Calculated properties

crystal	symmetry	case	functional	total magnetization of the cell [μB]	largest on-site spin moment [μB]
BiInF6	R-3	neutral In vacancy, 32-atom cell	r²SCAN	3	0.281